Computed values

zinc blende GaAs (F-43m), O_{As}–Vac_{Ga} complex, charge 0, spin 1, about Cs symmetry, nucleus: As with 4 Ga at 2.45 to 2.48 Å, 4.13 Å from the atom with the most spin, mean of 2 alike by PBEsol on HSE06 geometries -> quadrupole coupling eQVzz/h of ⁷⁵As 10.9 MHz, net spin on the atom (in its Voronoi cell) 0.036 electrons